compound & symmetry & system & functional & remark & result \\
\hline
Sc2V3O8 & C2/m, no. 12 & - & HSE06, on the structure from r²SCAN, of the electrons alone, at long wavelengths & - & linear birefringence 1.315; index of refraction (n) 2.672 \\
AgCd2AlTe4 & I-42m, no. 121 & - & a fit to the RPA's screening (on r²SCAN's bands) & - & inverse range of the dielectric screening 1.14 Å⁻¹ \\
ScAsO3 & Pnma, no. 62 & - & r²SCAN & - & shear modulus μ 72 GPa; E-modulus 183 GPa \\
R-phase BiFeO3 & - & - & a switching path (energies and Berry phases in r²SCAN+U) & - & theoretical polarization switching field 11.6 MV/cm \\
ScTi5N4 & C2/m, no. 12 & - & r²SCAN & - & ΔHf -1.6 eV per atom \\
Cd5SeS4 & R3m, no. 160 & - & HSE & - & volume per atom 26 A^3/atom \\
chalcopyrite MgSiAs2 & I-42d & - & Boltzmann equation in r²SCAN+rVV10 & - & relative coherence contribution to the lattice thermal conductivity at room temperature (BTE, r2SCAN) 0.65 %; lattice thermal conductivity anisotropy ratio κ_max/κ_min at room temperature (BTE, r2SCAN) 1.01; worst-direction phonon thermal conductivity kph at room temperature (Boltzmann transport, r2SCAN) 19.69 W m-1 K-1; average phonon linewidth-to-frequency ratio at room temperature from the Boltzmann transport equation with r2SCAN 0.54 %; r²SCAN+rVV10 κl,avg at room temperature 19.8 W m-1 K-1 \\
MgIn2O4 & P4122, no. 91 & temperature: 300 & r²SCAN & - & lattice thermal conductivity along the most conductive direction at room temperature (BTE, r2SCAN) 15.31 W m-1 K-1; direction-averaged phonon thermal conductivity of the isotopically pure crystal at room temperature from the Boltzmann transport equation with r2SCAN 14.56 W m-1 K-1; four-phonon contribution to the total scattering rate of heat-carrying phonons at room temperature (BTE, r2SCAN) 2.9 %; κ-weighted median phonon MFP (r2SCAN, BTE, 300 K) 222.0 nm; BTE-calculated LTC along the a axis at room temperature using r2SCAN 14.13 W m-1 K-1; component of the lattice thermal conductivity tensor along b at room temperature (DFT-r2SCAN, BTE) 14.13 W m-1 K-1 \\
La3BiO6 & R-3, no. 148 & - & HSE & - & computed smallest valence-to-conduction band separation at the same k-point 3.97 eV; mass density 6.66 g/cm³; energy above the lowest-energy combination of other phases 59 meV atom⁻¹ \\
In3Se4 & R-3m, no. 166 & wavelength: 633, thickness: 10 & GGA-PBEsol & - & minimum plasma energy over polarizations 1.47 eV; principal plasma energy ratio ħω_p,mid/ħω_p,max 1; reflectance (633 nm) 33 %; negative of the ratio of the real to the imaginary part of the permittivity at 633 nm 0.00; L* 67; CIELAB a* -2 \\
K3NdSb2O6 & P-3m1, no. 164 & - & r²SCAN & - & shear modulus μ 25 GPa; E-modulus 62 GPa \\
AgFeCl5 & C2/c & - & r²SCAN+rVV10 & - & ΔHf -0.9 eV per atom \\
Sr7ZrN6 & Pbcn, no. 60 & - & r²SCAN & - & magnetic moment per atom 0.0 μB per atom \\
Ti10Ga3As3 & P-62m & - & r²SCAN & - & ΔHf -0.8 eV per atom \\
PtGeTe & P213 & - & r²SCAN+rVV10 & - & volume per atom 21 A^3/atom \\
NiPtF6 & R-3 & - & Boltzmann equation in r²SCAN & without scattering by spins & lattice thermal conductivity anisotropy ratio κ_max/κ_min at room temperature (BTE, r2SCAN) 1.39; worst-direction phonon thermal conductivity kph at room temperature (Boltzmann transport, r2SCAN) 10.66 W m-1 K-1; r²SCAN-calculated mean κph at room temperature 12.06 W m-1 K-1 \\